- Ir2MnV (P4/mmm): r2SCAN (remark: doubtful) net magnetic moment μ 0.48 μB per atom
- Ba2PbS4Sr (P2/m): PET-MAD-S 1.6+D3(BJ) (machine-learned potential) formation energy per atom -2.10 eV per atom
- Cd2Se3TeZn2 (C2), (001) in-plane biaxial strain of +0.5%: mBEEF electron effective mass m* 0.11 mₑ
- CoAu2SnIn (P3m1): vdW-DF density of electronic states g(E) within roughly 0.2 eV on either side of the Fermi level 0.691 states/eV per atom, spin polarisation in the vicinity of the Fermi level -48.77 %, highest spin magnetic moment among all atomic sites 0.889 μB
- AgC2Li (P-6m2), (0001) in-plane biaxial strain of +3%: HSE06 a 3.944 Å, lattice constant c 5.329 Å, theoretical density 3.211 g/cm^3, average nearest-neighbor distance 1.720 Å, shortest center-to-vertex distance in the Ag coordination polyhedron 2.046 Å, longest Ag–X distance (X = first-shell neighbor) 2.046 Å
- CoCuP (F-43m), lattice fixed to that of CoCuAs: HSE06 density of electronic states g(E) within roughly 0.2 eV on either side of the Fermi level 0.355 states/eV per atom, spin polarisation in the vicinity of the Fermi level -8.78 %, highest spin magnetic moment among all atomic sites 1.867 μB
- Mg4STe3 (P3m1): r2SCAN volume 30.7 Å^3/atom
- Ta8Ru3Cu5 (P4mm): PBEsol (remark: without LO-TO splitting) maximum zone-center phonon frequency (no LO-TO splitting) 227 cm^-1
- ZrHfCrC (P-6m2): PBEsol volume 15.0 Å^3/atom
- CrHg3 (I4/mmm): HSE06 (remark: not the ground state) volume 21.6 Å^3/atom
- potassium cyanamide (K2CN2) (I4/mmm): SevenNet-0 (machine-learned potential) (remark: without LO-TO splitting) maximum zone-center phonon frequency (no LO-TO splitting) 2003 cm^-1
- AuFe2Ru9 (P4/mmm): PET-OMat-S (machine-learned potential) (remark: without LO-TO splitting) maximum zone-center phonon frequency (no LO-TO splitting) 241 cm^-1
- FeKO3 (R-3): SOGGA (remark: doubtful: it includes the strain energy of another functional's geometry) formation energy per atom -1.32 eV per atom
- C6H2B2Cl2Se4 (P-1), (001) in-plane biaxial strain of -2%: HSE06+D3(BJ) calculated smallest valence-to-conduction band gap at the same k-point 3.860 eV
- zirconium digermanide (ZrGe2) (P6_222), lattice fixed to that of TiGe2: WC density of electronic states g(E) within roughly 0.2 eV on either side of the Fermi level 0.402 states/eV per atom
- CdGaSbSe (R3m): LDA (remark: doubtful: it includes the strain energy of another functional's geometry) formation energy per atom -0.32 eV per atom